With LAK, we obtain for trigonal InGa2AsSb2 in P3m1 ([0001], [1-100] shear strain component = +1.5%) a mean density of states in a window of roughly ±0.2 eV centred on EF of 0.044 states/eV per atom.